Computed values

[r2SCAN] amorphous In-Ga-Zn-O (In:Ga:Zn = 2:1:2), O atom (bonded to 2 In and 2 Zn; 3.41 Å from the defect) at interstitial H (charge -1; as H on metal; nearest metals Zn at 1.5 Å, Zn at 1.9 Å, Zn at 2.3 Å, In at 2.7 Å and Zn at 3.3 Å) (remark: not checked against measurements; a learned potential made the glass; usually not the lowest form at this charge; includes a lasting rearrangement of the glass; without the cell's charged background, about 0.2 eV higher per unit of positive charge; with the core hole its sign may differ): initial-state O 1s binding-energy shift (relative to its element's mean in the defect-free film) = 0.17 eV, initial-state O 1s binding-energy shift (relative to the same atom without the defect) = -0.02 eV
[r2SCAN] low-density a-InGaZnO4 (ρ = 4.75 g/cm³), O atom (bonded to 1 In, 1 Ga and 1 Zn; 3.05 Å from the defect) at interstitial H (charge -1; as H on metal; nearest metals Ga at 1.5 Å, Ga at 3.2 Å and In at 4.0 Å) (remark: not checked against measurements; a learned potential made the glass; usually not the lowest form at this charge; without the cell's charged background, about 0.2 eV higher per unit of positive charge; with the core hole its sign may differ): initial-state O 1s binding-energy shift (relative to its element's mean in the defect-free film) = -0.01 eV, initial-state O 1s binding-energy shift (relative to the same atom without the defect) = -0.01 eV
[r2SCAN] amorphous In-Ga-Zn-O (In:Ga:Zn = 2:1:1), O atom (bonded to 3 In and 1 Ga; to 2 In and 1 Ga without the defect; 2.83 Å from the defect) at interstitial H (charge -1; as H on metal; nearest metals Ga at 1.6 Å, In at 2.1 Å, Ga at 2.9 Å, Ga at 3.3 Å and Ga at 3.7 Å) (remark: not checked against measurements; a learned potential made the glass; usually not the lowest form at this charge; includes a lasting rearrangement of the glass; without the cell's charged background, about 0.2 eV higher per unit of positive charge; with the core hole its sign may differ): initial-state O 1s binding-energy shift (relative to its element's mean in the defect-free film) = 0.40 eV, initial-state O 1s binding-energy shift (relative to the same atom without the defect) = -0.03 eV
[r2SCAN] amorphous In-Ga-Zn-O (In:Ga:Zn = 1:3:2), O atom (bonded to 2 Ga and 1 Zn; 3.00 Å from the defect) at interstitial H (charge -1; as H on metal; nearest metals Ga at 1.5 Å, Zn at 2.5 Å, In at 2.5 Å, Ga at 3.0 Å and Zn at 3.4 Å) (remark: not checked against measurements; a learned potential made the glass; usually not the lowest form at this charge; without the cell's charged background, about 0.2 eV higher per unit of positive charge; with the core hole its sign may differ): initial-state O 1s binding-energy shift (relative to its element's mean in the defect-free film) = -0.24 eV, initial-state O 1s binding-energy shift (relative to the same atom without the defect) = -0.08 eV
[r2SCAN] amorphous In-Ga-Zn-O (In:Ga:Zn = 4:2:3), O atom (bonded to 1 In, 2 Ga and 1 Zn; 2.83 Å from the defect) at an O vacancy holding one H (charge +1; as H on metal; the missing O was bonded to 2 In and 1 Ga; nearest metals Ga at 1.6 Å, In at 2.1 Å, In at 2.9 Å, In at 3.1 Å and Ga at 3.2 Å) (remark: not checked against measurements; a learned potential made the glass; without the cell's charged background, about 0.2 eV higher per unit of positive charge; with the core hole its sign may differ): initial-state O 1s binding-energy shift (relative to its element's mean in the defect-free film) = 0.20 eV, initial-state O 1s binding-energy shift (relative to the same atom without the defect) = -0.08 eV